Calculated properties

Ba2CN2BrI (Cm), at 6 GPa
functional: r²SCAN
cell volume per atom: 24.7 Å^3/atom

trigonal CsNaZn2P2 (P-3m1)
functional: vdW-DF
cell volume per atom: 25.4 Å^3/atom

orthorhombic GdCo2IrPt2 (Imma)
functional: MACE-MPA-0 (machine-learned potential)
cell volume per atom: 16.6 Å^3/atom

rhombohedral Hf2CSe (R-3m)
functional: r²SCAN-L
cell volume per atom: 16.1 Å^3/atom